Calculated properties

Q: What does SevenNet-l3i5 (machine-learned potential) give for Cd2AuZn3 in R-3m (-1% (0001) biaxial strain)?
A: The strain energy E_s is 0.496 meV per atom and the mean in-plane stress σ_∥ (positive = tensile) is -0.436 GPa.

Task: estimate the PET-OMat-S (machine-learned potential) result for Fe6GaGe in P-6m2 (-1% (0001) biaxial strain).
Answer: strain energy E_s 2.501 meV per atom and mean in-plane stress σ_∥ (positive = tensile) -3.490 GPa

Q: What does PET-OMat-S (machine-learned potential) give for Au5AgSb in P4/mmm ((100)-plane biaxial strain: -4.5%, cell clamped out of plane)?
A: The strain energy E_s is 61.72 meV per atom and the mean in-plane stress σ_∥ (positive = tensile) is -12.36 GPa.

Q: What does HSE06 give for LaAlS3 in R-3c (ε_[1-100] = +1.5%, uniaxial)?
A: The strain energy E_s is 0.858 meV per atom and the uniaxial stress (+ tensile, − compressive) is 1.163 GPa.

Q: What does PBEsol give for V3Ru2 in P4/mmm ((110)-plane biaxial strain: +2%, cell clamped out of plane) (remark: doubtful)?
A: The strain energy E_s is 18.06 meV per atom.

Q: What does MACE-MPA-0 (machine-learned potential) give for L11 PtCu (uniaxial [11-20] strain of -1.5%, laterally clamped)?
A: The strain energy E_s is 3.512 meV per atom and the uniaxial stress (+ tensile, − compressive) is -5.532 GPa.

Q: What does MACE-MPA-0 (machine-learned potential) give for Mn2CrGeS6 in R3 (ε_[0001] = +4.5%, uniaxial)?
A: The strain energy E_s is 7.678 meV per atom and the uniaxial stress (+ tensile, − compressive) is 3.081 GPa.

Q: What does PET-OMat-S (machine-learned potential) give for Co8Fe4AlSi3 in Pm-3m ((001)-plane biaxial strain: +3%, cell clamped out of plane)?
A: The strain energy E_s is 25.47 meV per atom and the mean in-plane stress σ_∥ (positive = tensile) is 11.79 GPa.

Q: What does EAM (force field) give for AgPtCu2 in P2/c (-1% biaxial strain in the (001) plane)?
A: The strain energy E_s is 2.071 meV per atom and the mean in-plane stress σ_∥ (positive = tensile) is -2.477 GPa.

Q: What does PET-OMAD-S (machine-learned potential) give for Ag2Ta2Se5S in Cm (+2% uniaxial strain along [010])?
A: The strain energy E_s is 2.742 meV per atom and the uniaxial stress (+ tensile, − compressive) is 2.163 GPa.

Task: estimate the PET-OMAD-S (machine-learned potential) result for TiAl3Cu12 in Fmm2 (ε_[100] = -0.5%, uniaxial).
Answer: strain energy E_s 0.202 meV per atom and uniaxial stress (+ tensile, − compressive) -1.060 GPa

Q: What does PET-OMat-S (machine-learned potential) give for rock-salt tin(II) telluride (ε_[111] = +1.5%, uniaxial)?
A: The strain energy E_s is 0.692 meV per atom and the uniaxial stress (+ tensile, − compressive) is 0.448 GPa.

Task: estimate the MACE-MPA-0 (machine-learned potential) result for InSnBi in Pnma (+1% (010) biaxial strain).
Answer: strain energy E_s 1.050 meV per atom and mean in-plane stress σ_∥ (positive = tensile) 0.559 GPa

Task: estimate the PBEsol result for C13H11Br2N2Sb in Cm (+2% biaxial strain in the (001) plane, other dimensions held).
Answer: strain energy E_s 0.461 meV per atom and mean in-plane stress σ_∥ (positive = tensile) 0.245 GPa

Task: estimate the SevenNet-l3i5 (machine-learned potential) result for LuCu2O4 in I41/a (ε_[001] = -2%, uniaxial).
Answer: strain energy E_s 3.964 meV per atom and uniaxial stress (+ tensile, − compressive) -5.936 GPa

Task: estimate the PET-MAD-S 1.6 (machine-learned potential) result for BaSrZr2O6 in Imm2 (+2% uniaxial strain along [100], other dimensions held).
Answer: strain energy E_s 4.686 meV per atom and uniaxial stress (+ tensile, − compressive) 5.133 GPa